Compound	Symmetry	Case	Method	Remark	Result
wurtzite AlN	P63mc	B on Al's site next to interstitial H, charge 0, spin 1/2, about Cs symmetry, nucleus: Al with 4 N at 1.87 to 1.90 Å, 4.78 Å from the atom with the most spin, mean of 2 alike	HSE06 hybrid DFT	this charge is never the stable one	²⁷Al nuclear quadrupole coupling constant (NQCC) 2.12 MHz; electric field gradient asymmetry parameter 0.50; local spin population from Voronoi analysis 0.004 electrons; s-projected spin magnetization within the atom's PAW sphere 0.002 electrons; site-projected net spin of p character (PAW sphere) 0.002 electrons
α-Al₂O₃	-	pair made of a C dopant on an Al site and a Mg dopant on an Al site, charge +3, spin 3/2, about C1 symmetry, nucleus: Al with 6 O at 1.83 to 2.02 Å, 2.02 Å from the atom with the most spin	HSE06 hybrid DFT	the ground state is unsure	²⁷Al nuclear quadrupole coupling constant (NQCC) 7.10 MHz; electric field gradient asymmetry parameter 0.01; local spin population from Voronoi analysis -0.015 electrons; s-projected spin magnetization within the atom's PAW sphere -0.004 electrons; site-projected net spin of p character (PAW sphere) -0.008 electrons; integrated d spin density inside the atomic PAW sphere -0.003 electrons